* interstitial F in amorphous In-Ga-O with an In/Ga atomic ratio of 1/1, at a site where it rests at charge -1 as a fluoride ion, with F bonded to Ga at 1.94 Å, Ga at 1.97 Å, Fermi level at the conduction band minimum, against ½F2: DD-PBE0 (remark: a learned potential made the glass; not checked against measurements; one site in one model) formation energy of the defect in the -1 charge state -3.31 eV
* gaseous TiMeF3, name: trifluoro(methyl)titanium: ωB97M-V without VV10//ωB97X-D3(BJ) dipole moment μ 1.54 D
* borosilicate glass with four B to 15 Si (modelled as Si30B8O72), reaction B-O + NH3 → B-NH2 + H-O of one molecule with one B-O bond, at one 1.36 Å bond picked for a low transition state, with the attacked B bonded to 3 O, and the leaving O to 1 B and 1 Si at an angle of 141° to the bond: r2SCAN on r2SCAN+rVV10 geometries (remark: the same calculation in r2SCAN+rVV10 missed its lab check on reaction energies; the glass is a bond-switching model) reaction energy relative to the gas-phase molecule and the pristine glass (negative = exothermic) -0.09 eV
* Zr-doped monoclinic HfO2 (space group P21/c), 25% of cation sites, with the dopants filling adjacent cation planes one after another normal to the b axis of the polar phase, stress-free, Hf24Zr8O64 cell: r2SCAN+rVV10 (remark: not checked against measurements) direction-averaged optical permittivity 4.66
* gaseous [ZnH(OEt)]2: PBE0-D3(BJ) μ 0.01 D, HOMO level -7.68 eV, computed HOMO/LUMO gap, ΔEH-L 7.39 eV, zero-point vibrational energy 404.1 kJ/mol, S⦵(298 K) 476 J/(mol K), harmonic IR peak position of the most intense band 1139 1/cm
* gaseous SiH(NH2)3, name: triaminosilane: r2SCAN-D4//ωB97X-D3(BJ) (remark: not checked against measurements) vertical ionization potential 8.73 eV, IE_ad 8.33 eV
* Ti in place of one Si atom 3.3 Å below the Ni/Si-terminated NiSi(010) surface, axes b < a < c: BEEF-vdW on rescaled rev-vdW-DF2 geometries (remark: the same calculation in rev-vdW-DF2 missed its lab check on pure metals) formation energy of substitutional Ti on the Si site (referenced to the elemental solids) 0.43 eV, energy of segregation from the corresponding site 5.0 Å deep to this site (negative if favorable) -0.30 eV
* Ce-doped polar orthorhombic Hf0.5Zr0.5O2 (Pca2₁) with Ce on 9.38% of cation sites, stress-free, one quasi-random Zr15Hf14Ce3O64 cell, uniform polarization reversal through the tetragonal structure: r2SCAN (remark: not checked against measurements) polarization switching barrier 42.9 meV per formula unit, ΔE(reversed − initial), same dopant site occupancy 3.0 meV per formula unit, switched charge density along c divided by two (Ps) 47.9 μC cm⁻²
* shorted metal-ferroelectric-metal structure of Pca2_1 Hf0.5Zr0.5O2(001) with Mo(110) as top and bottom electrodes, 8 cation planes thick, ordered alloy, bcc Mo strained to fit the film, abrupt single-domain model, polarization counted from cubic fluorite, with 1/2 O added for each outermost cation at its top interface, polarized away from the top interface, at the interface that the polarization points away from: r2SCAN+rVV10 (remark: not checked against measurements) density of atomic contacts across the interface between film-side Hf and electrode-side Mo 10.1 per nm², min. contact length (film Hf to electrode Mo) 3.19 Å, mean contact distance d(Hf_film–Mo_electrode) 3.45 Å
* a-Al2O3 with an OH site density of 7.2 sites/nm², reaction Mo(CO)6 → Mo(CO)5* + CO at a full inhibitor layer of acetylacetone (enol) (bound by Hacac + OH* → C5H7O2* + H2O; 3.6 per nm²), 1.11 nm² cell, gas at 10 Pa: transition-state theory on HSE06-D3(BJ)//r2SCAN+rVV10 (remark: not checked against measurements; a surface atom is drawn up, over an unknown barrier; an unconfirmed saddle; one patch of a glass that a learned potential made; the slab has a lower form; with estimated vibrations) lg(r_net / s⁻¹) per site, competing pathways excluded, T = 150 °C -19.2, lg(r_net / s⁻¹) per site, competing pathways excluded, T = 250 °C -15.5, lg(r_net / s⁻¹) per site, competing pathways excluded, T = 350 °C -12.9
* protonolysis reaction HfCl4(g) + HCOOH(g) → Hf(HCOO)Cl3(g) + HCl(g): ωB97X-D3(BJ) internuclear separation of the reacting Hf–Cl bond in the first reactant 2.31 Å, Mayer bond order (MBO) of the reactive Hf–Cl bond in the first reactant 1.17, Hirshfeld charge of Hf in the first reactant 0.66 e, d(H–O) of the reacting bond in the second reactant 0.97 Å, Mayer's bond order for the reacting hydrogen-oxygen bond in the second-listed reactant 0.95
* zinc-blende gallium phosphide, substitutional Cl impurity at the P site (Cl_P): DD-RSH-CAM (remark: a charge may not be stable; a further charge may be stable) q_min (lowest stable charge state) -2 e
* rock salt Al0.75Sc0.25N with Zr on 18.8% of the cation sites and compensating vacancies on 6.25% of the cation sites, stress-free, one quasi-random Al24Sc12Zr9N48 cell: r2SCAN+rVV10 cell volume per cation 19.99 Å^3
* bare (100) face of TiN, reaction [C4H9S]* + Mo(MeCp)(CO)2(NO) → [C4H9S]Mo(MeCp)(CO)(NO)* + CO (Mo(MeCp)(CO)2(NO) = dicarbonyl(methylcyclopentadienyl)(nitrosyl)molybdenum) at a full inhibitor layer of butanethiol (bound by BuSH → C4H9S* + ½ H2; 5.6 per nm²), less one molecule per cell,, 1.78 nm² cell, gas at 10 Pa: transition-state theory on r2SCAN+rVV10 (remark: not checked against measurements; an unconfirmed saddle; other bonds change too; the reference layer relaxed to a lower form; with estimated vibrations) lg(r_net / s⁻¹) per site, competing pathways excluded, T = 150 °C -24.2, lg(r_net / s⁻¹) per site, competing pathways excluded, T = 250 °C -20.2, lg(r_net / s⁻¹) per site, competing pathways excluded, T = 350 °C -17.5
* amorphous Si46N32C26H28 (SiCN:H, [H] = 21 at.%), reaction Si-C + HF → Si-F + H-C of one molecule with one Si-C bond, at one 2.03 Å bond picked for a low transition state, with the attacked Si bonded to 2 N and 2 C, and the leaving C to 4 Si at angles of 112°, 121° and 131° to the bond, with the molecule beside it, before it reacts: r2SCAN+rVV10 (remark: the glass is a bond-switching model) partial charge of the attacked silicon from Bader analysis 2.74 e, partial charge (Bader) on the leaving C -2.39 e, Bader effective charge of the F atom originating from the molecule -0.80 e, Bader charge of the transferred hydrogen 0.70 e
* amorphous Si36N22C28H54 (SiCN:H, [H] = 39 at.%), reaction Si-CH3 + HBr → Si-Br + CH4 of one molecule with one Si-CH3 bond, at one 1.86 Å bond picked as typical, with the attacked Si bonded to 2 N and 2 C, and the leaving C to 3 H and 1 Si at angles of 110°, 111° and 112° to the bond, with the molecule beside it, before it reacts: r2SCAN+rVV10 (remark: the glass is a bond-switching model) partial charge of the attacked silicon from Bader analysis 2.96 e, partial charge (Bader) on the leaving C -0.72 e, Bader effective charge of the Br atom originating from the molecule -0.17 e, Bader charge of the transferred hydrogen 0.16 e
* a 3-layer stack of GaSe in AbbA BccB CbbC stacking, sites lettered from the bottom, anions in capitals: optB86b-vdW (remark: not checked against measurements) valence band maximum with respect to the top-surface vacuum level -5.496 eV, CB edge position vs. top vacuum level -4.255 eV
* clean Mo(110), reaction Ru(tmm)(CO)3 → Ru(tmm)(CO)3* (between the inhibitors; Ru(tmm)(CO)3 = tricarbonyl(trimethylenemethane)ruthenium) at a full inhibitor layer of ethanol (bound by EtOH → C2H5O* + ½ H2; 5.9 per nm²), less one molecule per cell,, 1.54 nm² cell, gas at 10 Pa: transition-state theory on optB88-vdW//r2SCAN+rVV10 (remark: not checked against measurements; a lower path may exist; from a constrained structure, not a true saddle; the inhibitors move aside, over an unknown barrier; the reference layer relaxed to a lower form; the top may be a constrained point on the way into the layer; with estimated vibrations) log10 of the first-order rate constant for reaction of the adsorbed species, in s⁻¹, at 250 °C 1.0
* H2Se adsorbate on the clean (110) surface of tungsten, coverage 0.88 per nm², intact: r2SCAN+rVV10 (remark: at best metastable, as a reacted form is lower in r2SCAN+rVV10) shortest bond length between an Se atom of the adsorbate and an W atom of the surface 2.58 Å, largest change in Se-H bond length on adsorption 0.035 Å
* atomic oxygen adsorbed on the clean (100) facet of Cu, coverage 0.99 per nm²: RPBE shortest bond length between an O atom of the adsorbate and an Cu atom of the surface 2.02 Å
* O vacancy filled by one H in amorphous In-Ga-Zn oxide, In:Ga:Zn atomic ratio 2:1:2, mean over sites, Fermi level at the conduction band minimum, against ½O2 and ½H2: HSE06 (remark: a learned potential made the glass; not checked against measurements; some of its traps are shallow in r2SCAN, and may ionise in a larger cell) formation energy of the defect in the -1 charge state 4.59 eV
* product complex of the gas-phase reaction Si(CH3)3(N(CH3)2) + Si(O)(OSiH3)3 → Si(CH2)(CH3)2(N(CH3)2) + Si(OH)(OSiH3)3, doublet; second reactant: a molecular model of a non-bridging oxygen, which is an Si-O radical; surface modeled: silica: PBE0-D3(BJ)//ωB97X-D3(BJ) (remark: not checked against measurements) relative enthalpy at 298 K (vs. separated reactants) -139.1 kJ/mol
* indium gallium zinc oxide (ZnInGaO4) (space group R3m, No. 160), substitutional B impurity at the Ga site (B_Ga), ordered model, charge +2, B relaxed off the site, no free-carrier scattering, 1e20 defects/cm³: PBEsol (partly with r2SCAN force constants) + T-matrix and Boltzmann transport (remark: the same calculation in r2SCAN missed its lab check on dopants that give free carriers; the real, disordered material conducts heat much less well) average inverse relaxation time for phonon-defect scattering at 0.5 THz (mass term only) 0.0043 ns⁻¹, average inverse relaxation time for phonon-defect scattering at 1 THz (mass term only) 0.064 ns⁻¹, average inverse relaxation time for phonon-defect scattering at 1.5 THz (mass term only) 0.32 ns⁻¹, average inverse relaxation time for phonon-defect scattering at 2 THz (mass term only) 0.85 ns⁻¹, average inverse relaxation time for phonon-defect scattering at 3 THz (mass term only) 1.8 ns⁻¹, average inverse relaxation time for phonon-defect scattering at 4 THz (mass term only) 5.7 ns⁻¹
* polar orthorhombic (Pca21) ZrO2 with Be on 3.12% of the cation sites and compensating vacancies on 1.56% of the O sites, stress-free, one quasi-random Zr31BeO63 cell: r2SCAN+rVV10 average QTAIM atomic charge of Be 1.76 e, average QTAIM atomic charge of Zr 2.69 e, average QTAIM atomic charge of O -1.35 e
* CHC(a) → CH(a) + C(a), HfN(100), Hf/N termination: harmonic transition-state theory on RPBE//rev-vdW-DF2 (remark: the program warned about an electronic state) decadic logarithm of the forward rate coefficient in s⁻¹ at 200 °C -18.3, decadic logarithm of the forward rate coefficient in s⁻¹ at 300 °C -12.9, decadic logarithm of the forward rate coefficient in s⁻¹ at 400 °C -9.1, log₁₀(k_−1/s⁻¹), reverse step, per site with θ = 1 for each reacting adsorbate, T = 300 °C 4.2
* diamond cubic Si (space group Fd-3m), Ag on Si's site, in its lowest form at each charge: r2SCAN V_rel (q = -2, EF = VBM) 4.0 Å^3, relaxation volume in charge state -2 with the Fermi level at the conduction band minimum 9.6 Å^3, lowest (most negative or least positive) strain derivative of the formation energy among defect orientations, (001) biaxial tension, charge state -2, Fermi level at the valence band maximum -106 meV/%, upper bound over defect orientations of the formation energy change per unit tensile biaxial strain in the (001) plane, charge -2, Fermi level at VBM 7 meV/%, dE_f/dε for uniaxial stress ∥ [110] (ε > 0 in tension, q = -2, EF = E_VBM, min. over orientations) -50 meV/%, strain coefficient of the formation energy (tension positive) for uniaxial loading along [110] with free lateral relaxation, most positive over orientations, charge -2, Fermi level at EV 3 meV/%
* B3 aluminum antimonide, W interstitial defect (W_i): r2SCAN+rVV10 (remark: the spin is unsure; a lower state may be missing) on-site magnetic moment of W in the -1 charge state, integrated over the PAW sphere 0.24 μB
* aqueous [Ge(OH)3]⁻, trigonal pyramidal, singlet: B3LYP-D4/C-PCM with no outer waters O–H bond length of the H with the most positive partial charge 0.969 Å, ZPE 98.7 kJ/mol, harmonic symmetric stretching wavenumber νs(Ge–ligand) 517 1/cm, ligancy of Ge 3
* the aqueous cleavage of the Si-O bond of Si(OH)3-OPO(OH)2 (a cluster model of phosphosilicate glass) by HF, 3 further explicit waters, etchant at 1 mol/L, an alternative to the lowest path found, associative path: ωB97M-V/C-PCM//B3LYP-D4 (remark: this method missed its lab check) Gibbs free energy barrier at 25 °C (largest rise from the reactants or any preceding minimum) 45.6 kJ/mol
* scission of surface-bound CH3CO into surface-bound CH3 and CO on Ir(111): rev-vdW-DF2 (remark: this method missed its lab check) activation barrier relative to the adsorbed reactant 1.35 eV
* wz-AlN:Sr,Si with 12.5% Sr and 12.5% Si as percentages of all cation sites, stress-free, one quasi-random Al36Sr6Si6N48 cell: PBEsol (remark: not checked against measurements) cell length a 3.193 Å, c lattice parameter 5.113 Å
* gaseous RhCl4, name: rhodium tetrachloride: PBE0-D3(BJ)//ωB97X-D3(BJ) E_elec(S = 3/2) − E_elec(S = 1/2) 0.15 eV